DFT results

MACE-MPA-0 (machine-learned potential) predicts that Ga2Sc2PN3 (I4/mmm) (remark: doubtful: the cell and its end members may not have kept one structure) has an energy of mixing from GaScN2 and GaScP2 in the P4/mmm structure of 115.4 meV/atom.